Calculated properties

Compound	System	Theory	Remark	Log10 of the binding constant at 25 °C
the aqueous equilibrium [Cu(H2O)4]⁺ + CN⁻ ⇌ [Cu(CN)(H2O)3] + H2O	ligand, in any protonation state: cyanide	r2SCAN-D4/SMD//B3LYP-D4 with no outer waters	the same calculation in ωB97M-V/SMD missed its lab check; the method's mean absolute error on like measurements is 8.8 log units	23.2